Calculated properties

We ran r2SCAN on r2SCAN+rVV10 geometries on reacted MoF6 (split into F5Mo (on O) and F (on Hf)) on aminated monoclinic HfO2(001), with 3.8 bridging NH2 and 3.8 bridging OH per nm² (coverage 0.95 per nm²) (remark: the surface is metastable, as it has a lower form; other products may be lower) and found that its vacuum-level shift upon adsorption (vs. the adsorbate-free surface) is 1.64 eV.